DFT results

When CuMo₃ (Cmmm) is calculated with MACE-MPA-0 (machine-learned potential), the volume is 15.1 Å³ per atom.
We ran r2SCAN+D3(BJ) on WSTe (P-6m2) and found that its volume is 21.4 Å³ per atom.